rev-vdW-DF2 run on SiH3SiHSiH3/RhSi(011) (MnP-type, b < a < c setting, Si-terminated) with 8.8 Cl/nm² preadsorbed, slab cell with a surface area of 1.58 nm² (remark: an adsorbed state may be short-lived) finished: shortest bond from adsorbate Si to surface Rh = 2.40 Å, shortest bond from adsorbate Si to surface Si = 2.79 Å, shortest bond from adsorbate H to surface Rh = 1.63 Å, longest Si-H bond length within the adsorbate = 1.78 Å, Si-Si bond length within the adsorbate = 2.38 Å